Calculated properties

- Pb3CdSe4 in I4/mmm: GGA-PBEsol lowest Γ-point phonon frequency excluding acoustic modes (imaginary reported as negative) -26.64 cm⁻¹, reflectivity R(λ = 589 nm) 56.68 %, RI at 589 nm 5.177, RI at 193 nm 1.166, extinction coefficient at 193 nm 1.577
- KScSSe in R3m, no. 160: r²SCAN lowest Γ-point phonon frequency excluding acoustic modes (imaginary reported as negative) 112.9 cm⁻¹
- Co7Pb in I4/mmm, no. 139: MACE-MPA-0 (machine-learned potential) lowest Γ-point phonon frequency excluding acoustic modes (imaginary reported as negative) 39.81 cm⁻¹
- AlNb2Mo in Fm-3m, no. 225: DFT-LDA lowest Γ-point phonon frequency excluding acoustic modes (imaginary reported as negative) 136.9 cm⁻¹
- Ti3Mo4 in I4/mmm, no. 139: PET-MAD-S 1.6 (machine-learned potential) lowest Γ-point phonon frequency excluding acoustic modes (imaginary reported as negative) 68.16 cm⁻¹
- Ta4CoCu3Al4 in Amm2, no. 38: EAM (force field) lowest Γ-point phonon frequency excluding acoustic modes (imaginary reported as negative) -60.09 cm⁻¹
- TaNbNi in Fmmm: SevenNet-l3i5 (machine-learned potential) lowest Γ-point phonon frequency excluding acoustic modes (imaginary reported as negative) 89.54 cm⁻¹
- KTlO in C2/m, no. 12, -3.6% uniaxial strain parallel to [010]: GGA-PBEsol lowest Γ-point phonon frequency excluding acoustic modes (imaginary reported as negative) 51.12 cm⁻¹, average high-frequency dielectric constant 5.250, direction-averaged n(0) 2.291